Calculated properties

compound  space group  case  theory  remark  result
tantalum metal (Ta)  Im-3m  random distribution of Pd on the Ta sublattice, c = 3.0/100 per lattice site  DFT (PBEsol)  -  electronic density of states at the Fermi energy, N(E$_{F}$) 1.1 states/(eV atom)
interstitial O near the interface of amorphous HfO2 on amorphous InGa3Zn2O8  -  0.1 Å into the amorphous HfO2 from interface 2, bonded to 1 Hf + 2 O at charge +2, bonded to 2 Hf + 1 In at charge -2, Fermi level at the VBM of amorphous InGa3Zn2O8, against O2 molecules  hybrid DFT (HSE06)  one site in one model; not checked against measurements  E$_{form}$(q = +2) -0.66 eV; E$_{form}$(q = +1) -0.05 eV; E$_{form}$(q = 0) 0.62 eV; E$_{form}$(q = -1) 2.89 eV
indium(III) arsenide (InAs)  F-43m  [100] tensile test at a constant confining pressure of 4 GPa, other stresses relaxed, stress and strain measured from the hydrostatically compressed state  RPBE  not checked against measurements; in r2SCAN an instability sets in before the peak  ideal tensile strength σ$_{ideal}$ at the first Cauchy stress maximum 13.3 GPa; nominal tensile strain at the stress maximum 30 %
interstitial oxygen near the interface between amorphous HfO$_{2}$ and monolayer MoS$_{2}$  -  0.2 Å into the monolayer MoS2 from interface 2, bonded to 1 Hf + 1 S at charge 0, bonded to 1 H + 2 Hf at charge -2  TASK  one site in one model; shallow levels aren't counted  stable charge state q for all Fermi levels in the gap of the MoS$_{2}$ monolayer 0.00 e
α-cristobalite SiO2(101) with 4.9 single silanols per nm²  -  band of the torsion of OH bonded to Mo (mixed with the motion of the slab's own bonds; one mode per cell) at the reacting site after the step O-MoCl4* + H2O → O-MoCl3(OH)* + HCl (earlier: MoCl5 binds at O-H and loses Cl as HCl), 1.6 nm² cell  rev-vdW-DF2  not checked against measurements; the product may have lower forms; less sure, as it couples to atoms that were held  IR intensity per cell from the dynamic dipole normal to the surface 65 km/mol
hafnium orthosilicate (HfSiO$_{4}$)  I4$_{1}$/amd  N$_\text{O}$–Si$_\text{Hf}$ pair, charge -2, spin 1/2, about C1 symmetry, nucleus: Si with 1 N at 1.68 Å and 2 O at 1.77 to 1.79 Å, part of the defect and with the most spin  hybrid DFT (HSE06)  the isotropic part lacks core polarization  ²⁹Si HFC A$_{xx}$ (principal value of smallest magnitude) -2031 MHz; middle principal silicon-29 HFC value by magnitude -2034 MHz; largest-magnitude principal value of the ²⁹Si hyperfine tensor -2210 MHz
the reaction Mo((CH3)3CN)(N(CH3)2)* → Mo((CH3)3CN)* + N(CH3)2* on Mo/Si-terminated tetragonal MoSi2(110)  -  -  optB88-vdW//rev-vdW-DF2  the same calculation in rev-vdW-DF2 missed its lab check  barrier height from the adsorbed reactant to the transition state 1.53 eV
adlayer of atomic Cu on Al/Cu-terminated θ-CuAl2(101)  -  in-plane cell area 1.41 nm²  rev-vdW-DF2  the surface itself rearranges  WF at 6.4 per nm² 4.50 eV; layer-averaged Bader charge of the adsorbates at a surface density of 6.4 nm⁻² -1.16 e; WF at 23.4 per nm² 5.06 eV; layer-averaged Bader charge of the adsorbates at a surface density of 23.4 nm⁻² -0.51 e
amorphous GeSe  -  one He atom, at one cell's bottleneck, in a ring of 11 Ge and 5 Se atoms, centred 2.15 Å from the nearest atom of the undisturbed glass, closest contact He to Se 2.54 Å  PBE0-D3(BJ) on r2SCAN+rVV10 geometries  not checked against measurements; a learned potential made the glass  permeation barrier (highest point on the lowest-barrier path through the glass, relative to the free gas) 0.62 eV; E$_{a}$ for diffusion (highest transition state on the easiest route through the glass vs. the most stable site) 0.57 eV
H diffusion along the Σ11 (113)[1-10] symmetric tilt grain boundary in fcc Ag  -  -  DFT (r2SCAN)  this method missed its lab check  ΔE for moving the solute from its most stable bulk Ag site to the segregation site (negative = downhill) -0.08 eV
Co(EtCp)2 adsorbed on Si-terminated CoSi2(111) precovered with 8.1 H per nm²  -  in-plane cell area 1.49 nm²  rev-vdW-DF2  the layer has a lower arrangement that the search missed  shortest C–Si bond length between adsorbate and surface 2.00 angstrom; maximum C-C bond length within the adsorbate 1.53 angstrom; d$_{max}$(Co-C) within the adsorbate 2.09 angstrom
[Pd(C$_{2}$H$_{6}$NO)(H$_{2}$O)$_{2}$]⁺(aq)  -  square planar, singlet, ligand bound by 1 alcohol O and 1 amine N; ligand, in any protonation state: ethanolamine  ωB97M-V/SMD//B3LYP-D4 with 12 explicit outer waters  -  summed IAO partial charge of the outer waters 0.18 e
bilayer of α-In2Se3-type Al2Se3 (fourfold side down) in AbBcA BcCaB stacking  -  stacking written from the bottom layer up, anion sites capitalized  optB86b-vdW  not checked against measurements; rough, as the gap is nearly or fully closed  electrostatic potential of the top vacuum region relative to the bottom one -3324.8 mV; interlayer C-mode frequency (rigid-layer approximation) 14.3 cm⁻¹; rigid-layer LBM frequency 25.8 cm⁻¹
dissociation of surface-bound SiI$_{3}$OCH(CH$_{2}$N(CH$_{3}$)$_{2}$)(CH$_{3}$) into surface-bound 1-dimethylamino-2-propoxide (dmap) and SiI$_{3}$ on Ni/Si-terminated NiSi(010) (axes b < a < c)  -  dmap: 1-dimethylamino-2-propoxide  harmonic transition-state theory on optB88-vdW//rev-vdW-DF2  the same calculation in rev-vdW-DF2 missed its lab check on barriers; the path may rise further; it probably has a faster way to split; only an estimate, as no saddle converged  common logarithm of the reaction probability per molecule striking the surface from the gas at 300 °C 0.0
amorphous SrTiO3  -  reaction Sr-O + HF → Sr-F + H-O of one molecule with one Sr-O bond, at one 2.55 Å bond picked for a low transition state, with the attacked Sr bonded to 6 O, and the leaving O to 1 Ti and 3 Sr at angles of 93°, 100° and 143° to the bond, in the product  r2SCAN+rVV10  a learned potential made the glass; other bonds change too; the molecule falls apart with no barrier; the attacked bond doesn't fully break  d(Sr–O) between the attacked and leaving atoms 2.64 angstrom; r(Sr_attacked–F_molecule) 2.68 angstrom; distance between the attacking molecule's fluorine and the transferring hydrogen 1.61 angstrom; r(leaving O···transferred H) 1.00 angstrom
platinum dialuminide (PtAl$_{2}$)  Fm-3m  fluorite phase, (001)[110] shear deformation with the remaining strain components free to relax  DFT (r2SCAN)  past the first instability in r2SCAN  E$_{strain}$ at shear strain γ = 31.5% 213.1 meV atom⁻¹; E$_{strain}$ at shear strain γ = 35% 260.8 meV atom⁻¹; E$_{strain}$ at shear strain γ = 38.5% 316.9 meV atom⁻¹; E$_{strain}$ at shear strain γ = 42% 380.5 meV atom⁻¹; E$_{strain}$ at shear strain γ = 42.9% 396.7 meV atom⁻¹
SiH$_{3}$N(CH$_{3}$)$_{2}$* → N(CH$_{3}$)$_{2}$* + SiH$_{3}$* on C54-TiSi$_{2}$(111) (Si-terminated) with 8.8 Br/nm² preadsorbed  -  in-plane cell area 1.36 nm²  harmonic transition-state theory on rev-vdW-DF2  this method missed its lab check on clean surfaces' barriers; the layer has a lower arrangement that the search missed; the surface itself rearranges; the layer rearranges into a higher form than its reference, and a lower one may exist; the search may have missed a lower arrangement of the layer; may include a further rebuilding of the surface; the layer is metastable; only an estimate, as no saddle converged; may be too fast, as any rise to the separated fragments isn't counted  log10(reaction probability per collision from the gas) at 300 °C, site blocking by the layer ignored -20.5
monoclinic hafnia  P2$_{1}$/c  Sc$_\text{Hf}$–W$_\text{Hf}$ pair, charge +1, atom: Sc with 7 O at 2.04 to 2.30 Å, part of the defect  r2SCAN ΔSCF  such values missed their lab check, which had only other elements  Sc 2p XPS chemical shift vs. Sc on the Hf site (q = -1) 0.58 eV; initial-state term of ΔE$_{B}$(Sc 2p) (reference: Sc on the Hf site, defect charge -1) 0.61 eV; Sc 2p XPS shift due to final-state effects (referenced to scandium substituting for hafnium in the -1 charge state) -0.03 eV
aluminum nitride (AlN)  -  Y$_\text{Al}$–N$_\text{i}$ pair, charge 0, spin 1/2, about Cs symmetry, nucleus: N with 1 N at 1.34 Å, 2 Al at 1.79 to 1.91 Å and 1 Y at 2.29 Å, part of the defect and with the most spin, mean of 2 alike  hybrid DFT (HSE06)  -  smallest-magnitude principal value of the ¹⁴N hyperfine tensor -9.13 MHz; principal component of A(¹⁴N) with the second-largest magnitude -9.71 MHz; largest-magnitude principal value of the ¹⁴N hyperfine tensor 54.1 MHz; core polarisation term of the ¹⁴N isotropic HFCC -20.4 MHz
amorphous InGaZnO$_{4}$ surface with 6.9 OH groups per nm²  -  band of the O-H stretch of OH bonded to Ga (one mode per cell) at the reacting site before the step O-SiH2(NEt2)* + H2O → O-SiH2(OH)* + HNEt2 (earlier: SiH2(NEt2)2 binds at O-H and loses NEt2 as HNEt2), in-plane cell area of 1.2 nm²  r2SCAN+rVV10  not checked against measurements; one small patch, and a learned potential made the glass  IR intensity per cell from the dynamic dipole normal to the surface 2.2 km/mol
silicon (Si)  -  Te$_\text{Si}$–Zn$_\text{Si}$ pair, charge +1, spin 1/2, about Cs symmetry, nucleus: Si with 1 Zn at 2.32 Å and 3 Si at 2.34 Å, 4.04 Å from the atom with the most spin  DD-PBE0 on HSE06 geometries  probably depends on the cell's size  integrated spin magnetization in the atom's Voronoi volume 0.007 electrons
aluminum antimonide (AlSb)  F-43m  Sb-site Te in the core of the 30° Sb-core Shockley partial, Burgers vector 1/6⟨112⟩, line along ⟨110⟩, glide plane (111), core structure: glide set, with its core atoms paired along the line, one defect per 17.5 Å of line  dielectric-dependent r2SCAN hybrid on r2SCAN geometries  the same calculation in r2SCAN missed its lab check in Si; the core shifts or is rebuilt, so it depends on the defects' spacing; includes the potential of a charged line, which depends on the cell  E$_{b}$ to the dislocation (E$_{b}$ > 0 attractive), E$_{F}$ at midgap, q$_{core}$ = -1, q$_{bulk}$ = +1 1.00 eV
amorphous indium-zinc oxide (2:1 In:Zn)  -  In atom (bonded to 5 O; to 6 O without the defect; 3.66 Å from the defect) at an O vacancy (charge 0; the missing O was bonded to 3 In and 1 Zn; nearest metals In at 1.6 Å, Zn at 1.8 Å, In at 2.0 Å, In at 2.9 Å and In at 3.7 Å)  LAK on r2SCAN geometries  such values missed their lab check, which had only other elements; a learned potential made the glass; includes a lasting rearrangement of the glass  ¹¹⁵In quadrupole coupling C_Q (eQV_zz/h) -89 MHz
titanium aluminide (TiAl)  P4/mmm  L1_0 structure, deformed only along the normal to (001), lattice in the plane held  DFT (r2SCAN)  run without spin, though a magnetic state lies lower at the highest stress  interatomic distance of the most elongated Ti-Al neighbor pair at 0% strain in tension 2.842 angstrom; interatomic distance of the most elongated Ti-Al neighbor pair at 1.2% strain in tension 2.859 angstrom; interatomic distance of the most elongated Ti-Al neighbor pair at 3% strain in tension 2.886 angstrom